Relaxed structures from a DFT study of interstitial Fe in InAlP2 (P-4m2)

They can include metastable forms and reference structures, such as a clean host or a free molecule. Learned potentials proposed many of the starting structures, and made any amorphous part.

A periodic cell (Al12FeIn12P24, atomic moments summing to 2.1 μB), relaxed in r2SCAN with forces of up to 0.24 eV/Å left:
49
Lattice="-4.0164 -8.0328 -5.6938 4.0164 -8.0328 5.6938 -8.0328 4.0164 5.6938" pbc="T T T"
Al -6.035 -6.016 -2.842
Al -2.024 -6.023 -2.839
P -6.018 -8.031 -1.564
P -2.02 -8.037 -1.569
P -6.032 -4.005 -1.553
P -2.135 -12.138 -1.501
P -2.021 -4.02 -1.547
In -0.044 -12.02 0.044
In -4.016 -8.02 -0.007
In -0.025 -8.036 -0.015
In -8.043 -7.942 -0.046
In -4.026 -4.003 0.009
In -0.017 -4.01 0.021
In -8.066 -3.932 -0.043
In -0.026 0.008 0.017
P -3.995 -6.016 1.547
P -0.024 -6.035 1.54
P -7.972 -5.937 1.505
P -8.058 -1.96 1.547
P -0.012 -14.047 1.558
P -4.026 -10.014 1.567
P -0.016 -10.018 1.57
P -4.025 -1.997 1.563
P 0.015 -2.001 1.56
Al -6.014 -5.982 2.816
Al -6.042 -1.997 2.84
Al -1.998 -2.003 2.84
Al -6.028 -10.033 2.855
Al -2.021 -10.027 2.861
Al 1.99 -10.043 2.865
Al 1.948 -6.066 2.866
Al -10.019 -6.04 2.856
Al -2.009 -6.023 2.854
Fe -8.325 -7.798 2.973
P -6.067 -12.038 4.133
P -6.061 -8.023 4.107
P -6.046 -3.997 4.138
P -2.03 -4.004 4.141
P -6.057 0.006 4.142
P 1.981 -8.055 4.163
P -2.042 -8.02 4.156
In -4.057 -7.957 5.712
In -0.029 -8.022 5.707
In -4.045 -3.933 5.69
In -0.089 -4.002 5.767
P -0.029 -6.029 7.279
P -4.045 -5.949 7.257
P -4.044 -1.916 7.296
Al -2.041 -6.02 8.555

A periodic cell (Al12FeIn12P24, charge -1, atomic moments summing to 1.6 μB), relaxed in r2SCAN with forces of up to 0.33 eV/Å left:
49
Lattice="-4.0164 -8.0328 -5.6938 4.0164 -8.0328 5.6938 -8.0328 4.0164 5.6938" pbc="T T T"
Al -6.005 -6.026 -2.943
P -1.946 -12.06 -1.657
P -6.013 -8.033 -1.665
P -1.983 -8.034 -1.625
P -5.996 -4.049 -1.623
P -1.965 -4.016 -1.633
In -4.011 -8.078 -0.115
In -7.981 -8.022 -0.057
In -3.987 -4.061 -0.1
In -8.002 -4.015 -0.072
P 0.032 -14.065 1.475
P -3.952 -10.225 1.528
P 0.049 -10.037 1.497
P -8.001 -6.013 1.488
P 0.028 -6.016 1.488
P -4.004 -2.05 1.467
P -7.997 -2.028 1.506
P 0.022 -2.007 1.486
P -3.991 -5.969 1.558
Fe -4.186 -8.187 2.447
Al -1.973 -10.078 2.774
Al -5.967 -10.024 2.752
Al -10.007 -6.022 2.767
Al -6.003 -5.984 2.794
Al -1.98 -6.005 2.77
Al -10.014 -2.011 2.778
Al -5.988 -2.004 2.801
Al -1.998 -2.013 2.759
P -2.041 -8.039 4.042
P -5.996 -12.022 4.081
P -5.952 -7.984 4.09
P 2.022 -8.029 4.077
P -6.011 -3.99 4.099
P -1.997 -4.003 4.063
P -5.979 0.018 4.074
In 0.038 -4.059 5.54
In -0.001 -8.056 5.623
In -7.995 -8.028 5.624
In -8.018 -4.013 5.644
In -3.985 -3.994 5.63
In -7.991 0.002 5.624
In -3.995 -8.02 5.712
P -3.963 -5.982 7.202
P 0.023 -6.018 7.151
P -3.973 -1.997 7.182
Al -5.978 -6.011 8.475
Al -1.958 -5.991 8.49
Al -5.982 -2.018 8.452
In -3.983 -4.023 11.311

A periodic cell (Al12FeIn12P24, charge -1, atomic moments summing to 1.5 μB), relaxed in r2SCAN with forces of up to 0.18 eV/Å left:
49
Lattice="-4.0164 -8.0328 -5.6938 4.0164 -8.0328 5.6938 -8.0328 4.0164 5.6938" pbc="T T T"
Al -2.013 -10.066 -2.819
Al -6.035 -6.011 -2.797
Al -2.003 -5.993 -2.816
P -2.008 -12.082 -1.552
P -2.013 -8.029 -1.568
P -6.006 -8.04 -1.532
P -6.019 -4.011 -1.484
P -2.014 -3.987 -1.543
In -3.997 -12.06 0.031
In -8.03 -8.028 -0.004
In -3.995 -8.045 0.02
In -0.008 -8.036 -0.012
In -3.99 -4.02 0.032
In -11.857 -3.969 0.074
In -7.958 -4 0.206
P -0.068 -10.059 1.511
P -0.035 -6.005 1.5
P 0.003 -14.022 1.607
P -4.029 -10.045 1.564
P -8.018 -6.083 1.624
P -4.015 -6.039 1.579
P -3.986 -2.007 1.573
P 0.015 -2.006 1.564
P -8.007 -1.923 1.62
Al -6.059 -10.141 2.841
Al 1.937 -10.062 2.787
Al -1.991 -6.041 2.842
Al 1.961 -6.024 2.8
Al -2.03 -10.055 2.865
Al -6.013 -6.077 2.886
Al -6 -1.989 2.874
Al -1.985 -2.013 2.861
P 2.107 -8.051 3.997
P -5.694 -12.121 4.131
P -5.988 -8.094 4.137
P -6.041 -4.032 4.109
P -1.978 -4.03 4.14
P -6.012 0.024 4.124
P -1.912 -8.04 4.15
In -4.015 -4.008 5.637
In -8.01 -8.06 5.668
In -3.95 -7.998 5.684
In 0.176 -8.044 5.672
In -8.022 0.039 5.667
P 0.042 -6.052 7.232
P -4.073 -2.037 7.23
P -4.065 -5.97 7.261
Al -1.984 -5.999 8.5
Fe -3.633 -4.019 8.911

A periodic cell (Al12FeIn12P24, atomic moments summing to 2 μB), relaxed in r2SCAN with forces of up to 0.13 eV/Å left:
49
Lattice="-4.0164 -8.0328 -5.6938 4.0164 -8.0328 5.6938 -8.0328 4.0164 5.6938" pbc="T T T"
Fe -3.951 -8.069 -3.239
Al -5.99 -5.996 -2.863
P -1.999 -12.051 -1.582
P -5.924 -8.05 -1.585
P -2.029 -8.038 -1.556
P -1.993 -4.014 -1.575
P -6.007 -4.021 -1.524
In -3.984 -12.062 -0.01
In -7.973 -8.01 -0.01
In -8.021 -4.007 0.011
In -3.978 -4.02 -0.003
In -3.977 -8.04 0.084
P 0.005 -10.053 1.52
P 0.006 -5.988 1.532
P -3.994 -2.013 1.544
P 0.013 -13.944 1.57
P -3.985 -10.075 1.564
P -8.012 -6.012 1.558
P -3.993 -6.002 1.574
P -0.008 -2.119 1.578
P -8.019 -2.002 1.556
Al -6 -10.049 2.832
Al -10.026 -6.015 2.838
Al -6.005 -6.011 2.848
Al -10.042 -2.001 2.814
Al -6 -2.015 2.83
Al -1.977 -10.066 2.854
Al -1.983 -6.018 2.856
Al -2.009 -2.051 2.855
P -5.984 -12.058 4.109
P -5.978 -8.035 4.109
P -1.974 -8.043 4.127
P 2.009 -8.029 4.079
P -6.018 -4.009 4.142
P -5.957 0.001 4.107
P -2.003 -4.033 4.17
In -8.007 -8.017 5.614
In -7.991 -0.01 5.602
In -3.983 -8.04 5.683
In 0.039 -8.044 5.682
In -8.023 -3.994 5.699
In -4.013 -4.02 5.702
P -3.995 -6.034 7.237
P 0.039 -6.038 7.23
P -3.988 -1.997 7.231
Al -6.015 -6.037 8.504
Al -1.973 -6.029 8.508
Al -6.013 -1.991 8.501
In -4 -4.003 11.281

A periodic cell (Al12FeIn12P24, atomic moments summing to 2.1 μB), relaxed in r2SCAN with forces of up to 0.15 eV/Å left:
49
Lattice="-4.0164 -8.0328 -5.6938 4.0164 -8.0328 5.6938 -8.0328 4.0164 5.6938" pbc="T T T"
Al -2.025 -6.051 -2.856
Al -6.048 -5.998 -2.862
Fe -3.975 -7.977 -2.842
P -2.019 -12.062 -1.56
P -1.965 -8.059 -1.553
P -6.032 -8.035 -1.582
P -2.017 -4.036 -1.568
P -6.028 -4.016 -1.548
In -8.016 -8.04 0.032
In -4.004 -8.028 0.034
In -8.025 -4.016 0.01
In -4.011 -4.016 -0.008
In 0.015 -8.008 0.053
P -0.016 -14.021 1.533
P -4.013 -10.053 1.545
P -4.023 -2.015 1.545
P -0.004 -10.052 1.555
P -8.025 -6.022 1.557
P -4.021 -6.012 1.554
P -0.008 -5.982 1.566
P -8.039 -2.015 1.561
P -0.013 -2.006 1.562
Al -6.016 -10.052 2.846
Al -2.01 -10.05 2.847
Al -10.022 -6.046 2.847
Al 2.002 -6.03 2.847
Al -6.025 -2.017 2.846
Al -2.021 -2.014 2.843
Al -6.025 -6.02 2.855
Al -2.017 -6.016 2.856
P -6.007 -12.061 4.137
P -6.003 -8.039 4.127
P -2.01 -8.036 4.129
P 1.992 -8.047 4.121
P -2.023 -4.013 4.148
P -5.991 -0.005 4.136
P -6.036 -4.018 4.153
In -8.021 -8.005 5.646
In -4.008 -8.046 5.701
In -0.004 -8.046 5.689
In -4.022 -4.026 5.703
In -0.007 -4.021 5.684
In -8.025 0.008 5.652
P -0.007 -6.031 7.225
P -4.014 -6.037 7.251
P -4.014 -2.021 7.26
Al -6.025 -6.047 8.534
Al -1.998 -6.035 8.535
In -4.018 -4.004 11.333

A periodic cell (Al12FeIn12P24, charge -1, atomic moments summing to 1.6 μB), relaxed in r2SCAN with forces of up to 0.14 eV/Å left:
49
Lattice="-4.0164 -8.0328 -5.6938 4.0164 -8.0328 5.6938 -8.0328 4.0164 5.6938" pbc="T T T"
Fe -3.951 -8.059 -3.205
Al -5.983 -6.022 -2.87
P -1.993 -12.04 -1.59
P -5.898 -8.037 -1.576
P -2.066 -8.022 -1.564
P -1.991 -4.013 -1.584
P -6.003 -4.03 -1.527
In -3.977 -12.058 -0.013
In -7.968 -8.016 -0.029
In -0.017 -8.031 -0.013
In -8.024 -4.011 0.001
In -3.971 -4.004 -0.007
In -3.982 -8.023 0.117
P 0.002 -10.066 1.522
P 0.005 -6.001 1.526
P -8.016 -2.008 1.55
P 0.015 -13.954 1.581
P -3.985 -10.082 1.576
P -8.005 -6.013 1.552
P -3.984 -5.974 1.589
P 0.008 -2.144 1.588
P -3.983 -2.003 1.551
Al -6.003 -10.059 2.838
Al -10.045 -6.002 2.8
Al -6.003 -6.005 2.845
Al -10.044 -2.014 2.807
Al -5.998 -2.012 2.82
Al -1.968 -2.022 2.825
Al -1.973 -10.072 2.863
Al -1.973 -6.003 2.865
P -6.005 -12.065 4.121
P -5.981 -8.036 4.106
P -1.97 -8.039 4.128
P 2.014 -8.029 4.077
P -6.022 -4.005 4.138
P -5.966 -0.001 4.099
P -1.997 -4.012 4.169
In -8.012 -8.037 5.62
In -7.996 -0.009 5.612
In -3.984 -8.044 5.679
In 0.049 -8.039 5.686
In -4.011 -4.019 5.694
P -4.001 -6.035 7.231
P 0.034 -6.033 7.232
P -3.989 -1.999 7.229
Al -6.022 -6.037 8.503
Al -1.98 -6.027 8.506
Al -6.017 -1.988 8.499
In -4.02 -4.034 11.332

A periodic cell (Al12FeIn12P24, charge -1, atomic moments summing to 1.7 μB), relaxed in r2SCAN with forces of up to 0.18 eV/Å left:
49
Lattice="-4.0164 -8.0328 -5.6938 4.0164 -8.0328 5.6938 -8.0328 4.0164 5.6938" pbc="T T T"
Al -2.047 -10.006 -2.854
Fe -4.002 -7.973 -2.856
Al -5.961 -6.075 -2.855
Al -2.052 -6.073 -2.876
P -2.037 -12.039 -1.584
P -5.993 -4.055 -1.558
P -2.027 -4.041 -1.588
P -6.012 -8.041 -1.499
P -2.029 -8.039 -1.527
In -8.051 -8.023 0.024
In -0.003 -8.001 0.015
In -8.004 -4.027 -0.007
In -3.994 -4.011 0.007
In -4.017 -8.041 0.09
P 0.006 -14.033 1.46
P -0.018 -1.972 1.534
P -4.004 -10.075 1.576
P -0.006 -10.035 1.55
P -8.041 -6.012 1.57
P -4.014 -6.003 1.582
P -0.022 -5.987 1.559
P -8.042 -2.025 1.551
P -4.002 -2.006 1.568
Al -6.022 -10.056 2.847
Al 1.99 -6.019 2.839
Al -6.026 -2.017 2.832
Al -1.994 -10.069 2.866
Al -6.031 -6.021 2.857
Al -2.012 -6.015 2.876
Al -1.983 -1.982 2.864
P -5.99 -12.074 4.118
P -6.017 -8.041 4.131
P -2.003 -8.046 4.141
P 1.985 -8.044 4.1
P -6.029 -4.013 4.146
P -6.02 -0.012 4.129
P -2.003 -4.005 4.157
In -8.055 -7.982 5.649
In -4.016 -8.051 5.699
In 0.01 -8.046 5.698
In -4.014 -4.018 5.696
In 0.008 -4.042 5.706
In -8.05 0.017 5.664
P -4.008 -6.034 7.244
P 0.038 -6.05 7.251
P -4.021 -2.017 7.257
Al -6.028 -6.047 8.524
Al -1.981 -6.048 8.52
In -4.012 -3.986 11.293

A periodic cell (Al12FeIn12P24, charge +1, atomic moments summing to 2.8 μB), relaxed in r2SCAN with forces of up to 0.14 eV/Å left:
49
Lattice="-4.0164 -8.0328 -5.6938 4.0164 -8.0328 5.6938 -8.0328 4.0164 5.6938" pbc="T T T"
Fe -4.024 -8.048 -2.855
Al -6.066 -5.979 -2.857
P -2.014 -12.064 -1.552
P -6.026 -8.032 -1.578
P -2.007 -4.021 -1.558
P -1.973 -8.038 -1.545
P -6.027 -4.008 -1.547
In -8.042 -8.047 0.05
In -8.025 -4.015 0.01
In -4.011 -4.02 -0.01
In -3.976 -8.028 0.077
P 0.002 -14.022 1.549
P -8.023 -2.007 1.547
P -4.039 -2.013 1.53
P -4.022 -10.061 1.553
P -0.008 -10.049 1.555
P -8.023 -6.02 1.555
P -4.028 -5.999 1.563
P -0.011 -5.991 1.56
P -0.013 -2.024 1.565
Al -2.013 -10.042 2.849
Al 2.002 -6.029 2.845
Al -2.062 -2.065 2.828
Al -10.013 -1.99 2.834
Al -6.024 -2.018 2.846
Al -6.023 -10.053 2.852
Al -10.003 -6.052 2.858
Al -6.03 -6.023 2.864
Al -2.019 -6.015 2.851
P -5.999 -12.065 4.136
P -6.001 -8.043 4.129
P -2.011 -8.03 4.123
P 1.983 -8.044 4.121
P -6.026 -4.016 4.147
P -5.985 -0.003 4.126
P -2.033 -4.022 4.157
In -8.015 -7.992 5.64
In -8.008 -0.019 5.634
In -4.003 -8.034 5.693
In -0.013 -8.037 5.684
In -7.988 -4 5.749
In -4.032 -4.03 5.712
In -0.011 -4.015 5.681
P -0.006 -6.022 7.218
P -4.012 -6.038 7.253
P -4.016 -2.024 7.263
Al -6.02 -6.04 8.529
Al -1.995 -6.03 8.528
In -4.02 -3.981 11.307

A periodic cell (Al24FeIn24P48, charge +2, atomic moments summing to 3.5 μB), relaxed in r2SCAN:
97
Lattice="0 8.0328 11.3876 8.0328 -12.0491 0 8.0328 12.0491 0" pbc="T T T"
In 4.019 -4.021 0.003
In 7.956 -8.042 0.05
In 8.112 4.013 0.053
In 4.012 4.032 0.158
P 8.033 -6.02 1.544
P 4.015 -2.014 1.549
P 8.023 -2.008 1.542
P 12.049 -1.999 1.548
P 12.047 2.014 1.539
P 8.03 6.032 1.546
P 12.049 6.017 1.548
P 8.042 10.042 1.542
P 8.04 -10.053 1.555
P 4.016 1.975 1.574
P 8.021 1.996 1.55
P 4.014 6.078 1.584
Al 6.018 -6.015 2.842
Al 6.018 -2.011 2.846
Al 10.03 -2.016 2.821
Al 10.041 2.016 2.828
Al 14.051 2.017 2.828
Al 10.045 6.034 2.843
Al 6.032 10.033 2.821
Al 10.043 10.038 2.847
Al 10.023 -6.02 2.86
Al 2.001 2.008 2.868
Al 6.028 2.009 2.869
Al 6.036 6.029 2.859
P 6.023 -4.017 4.144
P 10.026 -4.004 4.141
P 2.012 -0.004 4.143
P 6.023 -0.004 4.143
P 9.997 -0.002 4.114
P 14.104 -0.002 4.112
P 2.012 4.023 4.145
P 6.022 4.025 4.145
P 10.021 4.013 4.128
P 14.075 4.014 4.129
P 6.041 8.044 4.14
P 10.044 8.032 4.145
In 12.051 -0.011 5.527
In 12.047 4.093 5.613
In 4.017 7.969 5.634
In 8.041 -8.017 5.692
In 8.021 -4.021 5.697
In 4.017 -0.003 5.696
In 8.015 0.004 5.7
In 4.016 4.018 5.699
In 8.025 4.029 5.694
In 8.045 8.027 5.695
In 12.05 8.033 5.692
In 8.052 12.051 5.698
P 8.034 -6.023 7.244
P 8.015 -2.006 7.237
P 4.016 2.007 7.243
P 8.015 2.015 7.239
P 12.051 2.001 7.235
P 4.016 6.037 7.249
P 8.031 6.026 7.243
P 12.048 6.008 7.245
P 4.008 10.049 7.238
P 8.047 10.042 7.236
P 12.048 10.037 7.245
P 8.054 14.065 7.234
Al 9.989 -2.054 8.531
Al 6.014 -2.019 8.543
Fe 12.059 0.029 8.529
Al 6.011 2.021 8.545
Al 2.002 6.026 8.539
Al 6.027 6.024 8.538
Al 10.033 6.031 8.534
Al 14.061 6.03 8.533
Al 6.072 9.992 8.53
Al 10.047 10.031 8.542
Al 6.089 14.122 8.54
Al 10.052 14.072 8.546
Al 9.975 2.068 8.552
P 6.026 0.001 9.819
P 10.046 0.008 9.842
P 2.015 4.024 9.835
P 6.021 4.023 9.834
P 10.04 4.036 9.847
P 14.062 4.033 9.846
P 2.007 8.029 9.841
P 6.023 8.027 9.839
P 10.042 8.029 9.833
P 14.056 8.028 9.833
P 6.016 12.052 9.843
P 10.039 12.051 9.819
In 8.017 4.022 11.386
In 12.051 4.038 11.385
In 4.015 8.017 11.386
In 8.039 8.027 11.381
In 12.049 8.038 11.38
In 16.057 8.029 11.383
In 12.049 12.056 11.381
In 8.051 16.072 11.386

A periodic cell (Al24FeIn24P48, atomic moments summing to 2 μB), relaxed in r2SCAN:
97
Lattice="0 8.0328 11.3876 8.0328 -12.0491 0 8.0328 12.0491 0" pbc="T T T"
In 4.031 -4.021 0.001
In 8.036 -4.027 0.003
In 12.047 -4.012 0.011
In 4.006 -0.003 0.02
In 8.03 0.002 0.002
In 12.058 0.003 0.019
In 4.03 4.024 0.002
In 8.031 4.029 0.004
In 12.051 4.019 0.004
P 8.026 -6.045 1.543
P 4.033 -2.019 1.547
P 8.034 -2.015 1.546
P 4.035 2.017 1.544
P 8.035 2.016 1.544
P 8.026 6.045 1.546
P 7.977 -9.964 1.598
P 12.022 -2.007 1.562
P 12.024 2.014 1.558
P 4.008 6.025 1.554
P 12.042 6.024 1.553
P 7.975 9.966 1.599
Fe 8.505 12.051 2.487
Al 6.017 -6.024 2.845
Al 6.032 -2.016 2.841
Al 2.029 1.994 2.825
Al 6.032 2.018 2.838
Al 6.017 6.027 2.846
Al 10.059 10.06 2.822
Al 10.03 -6.035 2.85
Al 10.023 -2.012 2.856
Al 10.024 2.016 2.855
Al 14.013 2.053 2.861
Al 10.032 6.04 2.851
Al 5.98 10.001 2.864
P 6.025 -4.017 4.141
P 10.031 -4.024 4.147
P 6.046 0.001 4.123
P 10.042 0.002 4.143
P 14.102 0.005 4.12
P 2.01 4.003 4.137
P 6.03 4.017 4.136
P 10.032 4.027 4.146
P 10.043 8.052 4.138
P 2.001 0 4.229
P 14.034 4.038 4.167
P 6.007 8.014 4.168
In 8.034 -8.034 5.681
In 8.027 -4.019 5.699
In 4.082 -0.004 5.706
In 8.04 0.005 5.697
In 12.061 0.009 5.677
In 4.014 4.016 5.678
In 8.028 4.025 5.7
In 12.032 4.037 5.711
In 4.002 8.02 5.707
In 8.038 8.035 5.686
In 12.042 8.033 5.688
In 8.024 12.049 5.783
P 8.032 -6.032 7.243
P 8.032 -2.006 7.243
P 4.018 2.012 7.237
P 8.03 2.01 7.246
P 12.044 2.012 7.236
P 4.024 6.01 7.24
P 8.035 6.032 7.248
P 4.029 10.049 7.226
P 12.049 10.033 7.248
P 12.043 6.04 7.258
P 8.024 10.014 7.273
P 8.02 14.085 7.271
Al 6.024 -2.01 8.543
Al 10.054 -2.001 8.513
Al 6.019 2.012 8.54
Al 10.041 2.013 8.537
Al 2.018 6.014 8.516
Al 6.025 6.027 8.544
Al 14.055 6.03 8.541
Al 6.006 14.067 8.547
Al 10.045 14.055 8.539
Al 10.037 6.033 8.552
Al 6.014 10.034 8.554
Al 10.042 10.04 8.551
P 6.019 0.001 9.827
P 10.068 -0.002 9.816
P 2.032 4.019 9.823
P 6.033 4.015 9.834
P 10.046 4.018 9.838
P 14.046 4.024 9.836
P 2.057 8.03 9.78
P 6.017 8.029 9.844
P 14.067 8.035 9.849
P 6.029 12.053 9.831
P 10.043 12.052 9.839
P 10.049 8.037 9.851
In 8.054 0.004 11.338
In 0.063 8.035 11.31
In 8.05 16.062 11.343

A periodic cell (Al24FeIn24P48, charge -1, atomic moments summing to 1.7 μB), relaxed in r2SCAN:
97
Lattice="0 8.0328 11.3876 8.0328 -12.0491 0 8.0328 12.0491 0" pbc="T T T"
In 8.039 -4.038 0.001
In 12.052 -4.011 0.008
In 4.007 -0.003 0.018
In 12.068 0.003 0.017
In 4.027 4.022 -0.001
In 8.036 4.041 0
In 12.055 4.02 0.002
P 8.025 -6.062 1.538
P 4.021 -2.022 1.548
P 8.032 -2.02 1.542
P 4.017 2.017 1.548
P 8.031 2.02 1.539
P 8.028 6.062 1.539
P 7.973 -9.968 1.62
P 12.025 -2.009 1.564
P 12.026 2.016 1.561
P 4.008 6.025 1.556
P 12.044 6.025 1.554
P 7.974 9.971 1.624
Fe 8.481 12.047 2.515
Al 6.023 -2.018 2.838
Al 2.006 1.977 2.845
Al 6.023 2.013 2.833
Al 6.023 6.029 2.847
Al 10.046 10.064 2.841
Al 6.022 -6.028 2.85
Al 10.027 -6.043 2.853
Al 10.024 -2.015 2.855
Al 10.024 2.014 2.852
Al 14.022 2.053 2.874
Al 10.03 6.042 2.852
Al 5.989 10.005 2.879
P 6.027 -4.018 4.14
P 10.033 -4.028 4.145
P 6.048 -0.002 4.119
P 10.039 -0.001 4.14
P 14.092 0.005 4.119
P 2.01 3.998 4.139
P 6.033 4.013 4.13
P 10.036 4.026 4.143
P 10.043 8.046 4.14
P 2.015 -0.014 4.219
P 14.038 4.039 4.174
P 6.009 8.011 4.173
In 8.03 -4.022 5.7
In 4.075 -0.004 5.69
In 8.039 0.003 5.695
In 12.064 0.016 5.668
In 0.006 4.014 5.68
In 4.017 4.012 5.672
In 8.03 4.027 5.696
In 12.035 4.038 5.711
In 4.005 8.02 5.709
In 8.041 8.039 5.682
In 12.041 8.034 5.684
In 8.033 12.052 5.75
P 8.033 -2.005 7.247
P 4.02 2.01 7.235
P 8.029 2.011 7.245
P 12.044 2.013 7.24
P 4.023 6.005 7.241
P 12.05 10.034 7.247
P 4.029 10.054 7.224
P 8.033 -6.033 7.252
P 8.034 6.033 7.251
P 12.043 6.042 7.261
P 8.023 10.023 7.268
P 8.019 14.078 7.265
Al 10.057 -2.001 8.521
Al 6.018 2.012 8.542
Al 10.042 2.013 8.541
Al 2.02 6.012 8.526
Al 6.024 6.027 8.547
Al 10.042 10.041 8.548
Al 6.01 14.065 8.55
Al 10.046 14.051 8.536
Al 6.023 -2.015 8.551
Al 10.038 6.034 8.554
Al 14.056 6.031 8.553
Al 6.015 10.036 8.554
P 6.02 0.001 9.823
P 10.066 0.002 9.814
P 2.032 4.008 9.816
P 6.035 4.015 9.834
P 10.048 4.019 9.836
P 14.049 4.019 9.834
P 2.066 8.029 9.774
P 6.021 8.031 9.844
P 10.046 12.049 9.837
P 6.029 12.053 9.833
P 10.056 8.039 9.851
P 14.078 8.033 9.855
In 8.053 -0.038 11.335
In 0.082 8.042 11.318
In 8.052 16.106 11.34
In 4.03 4.012 11.382
In 8.035 8.033 11.386

A periodic cell (Al24FeIn24P48, charge +1, atomic moments summing to 2.8 μB), relaxed in r2SCAN with forces of up to 0.12 eV/Å left:
97
Lattice="0 8.0328 11.3876 8.0328 -12.0491 0 8.0328 12.0491 0" pbc="T T T"
In 4.015 0.001 0.012
In 8.031 0.01 0.006
In 12.05 0.004 0.011
P 8.029 -6.047 1.532
P 4.024 -2.018 1.542
P 8.03 -2.015 1.535
P 12.039 -2.016 1.541
P 4.021 2.016 1.547
P 8.028 2.023 1.545
P 12.037 2.017 1.548
P 4.015 6.021 1.544
P 8.031 6.046 1.532
P 12.046 6.02 1.542
P 8.028 -9.93 1.596
P 8.036 9.942 1.586
Fe 8.016 12.045 2.671
Al 6.021 -6.025 2.833
Al 10.035 -6.023 2.831
Al 6.031 -2.019 2.838
Al 10.027 -2.02 2.836
Al 6.028 2.023 2.849
Al 10.026 2.023 2.846
Al 14.016 2.09 2.849
Al 6.024 6.021 2.833
Al 10.035 6.018 2.833
Al 5.984 9.963 2.844
Al 10.077 9.95 2.846
Al 2.041 2.089 2.852
P 6.029 -4.022 4.132
P 10.035 -4.021 4.132
P 1.965 -0.01 4.112
P 6.026 -0.002 4.121
P 10.028 -0.002 4.117
P 14.086 -0.002 4.121
P 6.031 4.026 4.143
P 10.034 4.023 4.142
P 2.016 4.05 4.168
P 14.046 4.047 4.17
P 6.019 8.003 4.163
P 10.049 7.997 4.167
In 8.031 -8.016 5.7
In 8.032 -4.021 5.684
In 4.036 -0.006 5.684
In 8.027 -0.002 5.687
In 12.012 -0.001 5.68
In 4.033 4.041 5.7
In 8.032 4.027 5.7
In 12.03 4.04 5.702
In 4.001 8.02 5.692
In 8.031 8.017 5.702
In 12.066 8.017 5.695
In 8.023 12.041 5.777
P 8.031 -6.014 7.249
P 8.031 -2.014 7.231
P 4.012 2.011 7.217
P 8.03 2.008 7.232
P 12.05 2.009 7.219
P 4.022 10.036 7.226
P 12.042 10.032 7.23
P 4.018 6.034 7.258
P 8.029 6.024 7.259
P 12.043 6.032 7.262
P 8.032 10.011 7.261
P 8.031 14.079 7.251
Al 6.02 -2.011 8.521
Al 10.041 -2.009 8.519
Al 6.016 2.013 8.518
Al 10.04 2.012 8.519
Al 2.006 6.029 8.536
Al 14.053 6.028 8.537
Al 6.015 10.036 8.547
Al 10.045 10.034 8.548
Al 6.01 14.051 8.529
Al 10.05 14.052 8.528
Al 6.022 6.031 8.555
Al 10.034 6.032 8.553
P 5.998 -0.002 9.803
P 10.064 -0.001 9.804
P 2.032 4.017 9.811
P 6.024 4.009 9.827
P 10.04 4.011 9.825
P 14.031 4.015 9.812
P 2.019 8.039 9.838
P 6.021 8.036 9.849
P 10.042 8.036 9.85
P 14.046 8.039 9.839
P 6.024 12.05 9.826
P 10.038 12.05 9.823
In 8.03 0.03 11.295
In 8.031 16.037 11.3
In 8.033 -4.004 11.356
In 4.025 4.006 11.379
In 8.032 4.004 11.379
In 12.038 4.007 11.38
In 4.021 12.054 11.379
In 8.032 12.061 11.378
In 12.04 12.053 11.377

A periodic cell (Al24FeIn24P48, charge +3, atomic moments summing to 4.2 μB), relaxed in r2SCAN:
97
Lattice="0 8.0328 11.3876 8.0328 -12.0491 0 8.0328 12.0491 0" pbc="T T T"
In 4.04 -4.031 0
In 12.03 -4.03 0
In 8.035 -0.003 0.007
In 12.03 0 -0.001
In 8.034 4.018 0.009
In 12.039 4.029 -0.001
P 4.042 -2.01 1.537
P 8.034 -2.017 1.547
P 12.024 -2.009 1.536
P 4.044 2.009 1.534
P 12.024 2.008 1.536
P 4.018 6.023 1.549
P 12.05 6.023 1.55
P 8.034 -10.076 1.564
P 8.035 -6.043 1.56
P 8.034 2.009 1.551
P 8.034 6.04 1.567
P 8.032 10.079 1.562
Al 6.016 -6.018 2.841
Al 10.051 -6.018 2.842
Al 2.095 2.094 2.844
Al 13.973 2.093 2.844
Al 6.014 6.015 2.845
Al 10.05 6.014 2.845
Al 5.94 9.956 2.845
Al 10.125 9.956 2.845
Fe 8.034 12.05 2.848
Al 6.038 -2.021 2.85
Al 10.026 -2.022 2.851
Al 6.038 2.021 2.851
Al 10.027 2.02 2.853
P 6.032 -4.021 4.138
P 10.038 -4.022 4.14
P 1.978 0.001 4.125
P 6.021 0 4.128
P 10.05 -0.002 4.129
P 14.09 0.002 4.124
P 6.038 4.017 4.142
P 10.032 4.018 4.142
P 2.015 4.037 4.159
P 14.057 4.038 4.158
P 6.027 8.01 4.157
P 10.042 8.01 4.157
In 8.035 -8.012 5.692
In 8.034 -4.02 5.686
In 8.034 0.002 5.694
In 4.043 4.032 5.691
In 8.035 4.019 5.701
In 12.029 4.031 5.688
In 4.003 8.012 5.689
In 8.034 8.009 5.7
In 12.067 8.012 5.688
In 4.108 0.005 5.762
In 11.96 0.004 5.764
In 8.034 12.05 5.871
P 8.034 -6.019 7.242
P 8.034 -2.013 7.23
P 4.008 2.031 7.247
P 8.034 2.005 7.24
P 12.06 2.033 7.247
P 4.027 6.021 7.246
P 12.041 6.02 7.244
P 4.036 10.019 7.235
P 12.031 10.019 7.233
P 8.034 6.018 7.251
P 8.033 9.992 7.275
P 8.034 14.109 7.277
Al 6.024 -2 8.508
Al 10.042 -2 8.509
Al 6.033 2.011 8.538
Al 10.034 2.011 8.536
Al 2.014 6.017 8.514
Al 6.03 6.023 8.544
Al 10.036 6.022 8.544
Al 14.051 6.017 8.512
Al 6.018 10.036 8.566
Al 10.047 10.037 8.565
Al 6.015 14.057 8.563
Al 10.05 14.056 8.564
P 6.003 -0.014 9.826
P 10.066 -0.013 9.825
P 2.035 4.033 9.839
P 6.032 4.011 9.833
P 10.039 4.01 9.832
P 14.035 4.033 9.838
P 2.063 8.035 9.8
P 6.034 8.027 9.841
P 10.036 8.028 9.84
P 14.006 8.035 9.799
P 10.036 12.049 9.842
P 6.033 12.05 9.841
In 8.034 -4.012 11.2
In 8.036 0.087 11.303
In 8.035 15.978 11.313
In 8.036 4.011 11.384
In 4.04 8.031 11.386
In 4.03 12.063 11.386
